Relaxed structures from a DFT study of the reaction SiH2I2* → SiHI2* + H* on Si-terminated C54-TiSi2(111) precovered with 4.4 CH3CH(CH3)O per nm²

They can include metastable forms and reference structures, such as a clean host or a free molecule. Learned potentials proposed many of the starting structures, and made any amorphous part.

A slab (C18H42O6Si48Ti24), relaxed in rev-vdW-DF2 with the first 30 atoms held:
138
Lattice="11.8869 0 0 -3.2621 11.4608 0 0 0 27.5" pbc="T T F"
Si 0.07 2.651 6
Si 6.014 2.651 6
Si 2.945 6.471 6
Si 8.889 6.471 6
Si -0.123 10.292 6
Si 5.82 10.292 6
Si 3.042 1.896 6.934
Si 8.986 1.896 6.934
Si -0.026 5.716 6.934
Si 5.917 5.716 6.934
Si 2.849 9.536 6.934
Si 8.792 9.536 6.934
Ti 5.072 0.384 7.256
Ti 11.016 0.384 7.256
Ti 2.004 4.204 7.256
Ti 7.947 4.204 7.256
Ti -1.065 8.024 7.256
Ti 4.879 8.024 7.256
Ti -0.968 3.448 8.19
Ti 4.975 3.448 8.19
Ti 1.907 7.269 8.19
Ti 7.85 7.269 8.19
Ti -1.162 11.089 8.19
Ti 4.782 11.089 8.19
Si 1.062 1.936 8.512
Si 7.005 1.936 8.512
Si 3.937 5.757 8.512
Si 9.88 5.757 8.512
Si 0.868 9.577 8.512
Si 6.812 9.577 8.512
Si 4.004 1.206 9.437
Si 9.908 1.192 9.432
Si 0.936 5.01 9.436
Si 6.852 5.022 9.448
Si -2.105 8.835 9.442
Si 3.812 8.85 9.452
Si 2.918 3.445 9.716
Si 8.874 3.462 9.703
Si -0.14 7.255 9.71
Si 5.797 7.281 9.737
Si 2.728 11.095 9.725
Si 8.652 11.084 9.699
Si -0.063 2.687 10.537
Si 2.808 6.468 10.502
Si 5.862 2.708 10.551
Si -0.166 10.347 10.668
Si 8.838 6.488 10.786
Si 5.733 10.365 10.764
Ti 1.976 1.194 11.034
Ti -1.05 4.958 11.024
Ti 7.752 8.821 11.003
Ti 7.908 1.238 11.123
Ti 4.852 5.007 11.113
Ti 1.812 8.745 11.1
Ti 7.851 4.186 11.872
Ti -1.142 8.06 11.888
Ti 10.919 0.324 11.972
Ti 4.921 0.383 11.956
Ti 1.9 4.194 11.956
Ti 4.779 8.067 11.982
Si 3.683 10.399 12.049
Si -2.146 10.34 12.084
Si 3.973 2.731 12.205
Si 9.896 2.734 12.206
Si 6.813 6.49 12.183
Si 0.713 6.449 12.256
Si 0.379 2.263 12.836
Si 3.05 6.429 12.832
Si 6.278 2.485 13.054
Si 8.684 7.517 13.328
Si 7.023 9.277 13.372
Si 0.051 9.454 13.574
O 0.804 11 13.758
O 1.151 3.305 13.948
O 7.141 10.932 13.878
O 5.501 8.765 14.011
H 4.456 1.323 14.62
H 4.982 4.676 14.627
H 8.005 0.28 14.662
H 10.262 1.308 14.72
O 6.622 2.518 14.721
H 5.206 6.875 14.739
H 2.045 0.869 14.836
H -0.444 5.269 14.844
H 3.116 8.335 14.947
C 4.123 0.349 15.001
H 10.549 3.75 15.02
C 10.117 0.274 15.075
H 6.583 5.178 15.237
H -0.796 7.196 15.186
C 5.232 7.886 15.169
O 0.144 9.042 15.188
C 0.806 3.576 15.339
C -0.503 4.34 15.428
H 2.172 5.244 15.442
H 2.852 11.115 15.418
C 8.684 0.114 15.51
C 5.665 4.623 15.489
C 2.75 0.526 15.608
C 3.868 8.222 15.742
H 0.263 0.079 15.777
H 0.686 2.588 15.821
C 6.005 3.185 15.825
H 2.902 3.672 15.845
H 7.3 7.691 15.828
H -2.449 8.954 15.796
C -0.516 7.987 15.904
H 5.236 10.583 15.934
C 1.996 4.286 15.955
C 1.909 11.27 15.954
H 5.064 2.655 16.078
H -0.879 11.057 16.057
C 6.312 7.947 16.235
C 7.868 11.438 16.162
H 8.457 0.871 16.271
H 3.888 9.142 16.343
H 2.802 1.295 16.396
H 5.178 5.106 16.351
H 1.356 7.045 16.45
H 3.552 7.398 16.4
H 1.588 10.326 16.407
H -0.729 4.585 16.478
C -1.783 8.521 16.555
H 7.749 10.423 16.564
H 6.358 8.938 16.707
H 5.348 0.548 16.751
H 7.911 3.569 16.767
C 0.461 7.448 16.936
H 10.995 0.69 16.991
C 6.945 3.107 17.022
H 1.822 4.478 17.024
H 6.066 7.218 17.022
H 9.564 7.702 17.057
H 7.122 2.067 17.326
H -1.543 9.29 17.308
H -0.007 6.649 17.53
H 0.769 8.254 17.622
H 6.513 3.646 17.88
